A surface Cu atom (bonded to 8 Cu, and to Br of the adsorbate; level with the adsorbate-free surface's top heavy atom; one of 4 alike) beside reacted HBr (split into Br (on Cu) and H (on Cu)) on uncovered (100) face of copper (coverage 0.99 per nm²) was studied in r2SCAN+rVV10 (remark: other products may be lower), where its minimum bond distance r_min(Cu–Cu) equals 2.46 Å, its length of the longest copper–copper bond equals 2.59 Å and its distance from surface Cu to the bonded Br atom of the adsorbate equals 2.57 Å.